Computed values

* monoclinic Sn2PtS6 (C2/m, no. 12): rVV10 computed band gap 0.86 eV
* monoclinic SnGeSe3 (P2_1/c, no. 14): LDA (remark: doubtful: it includes the strain energy of another functional's geometry) energy of formation -0.29 eV/atom